At the r2SCAN on HSE06 geometries level, a substitutional Au impurity at the Si site (Au_Si) in 3C-SiC (3C polytype, charge -1, spin 1, about C3v symmetry, nucleus: Si with 4 C at 1.83 to 1.89 Å, 3.16 Å from the atom with the most spin, mean of 3 alike) (remark: the ground state is unsure; the isotropic part lacks core polarization) shows an isotropic ²⁹Si hyperfine coupling a of 8.25 MHz and an axial ²⁹Si hyperfine coupling b (A∥ = a + 2b) of 0.21 MHz.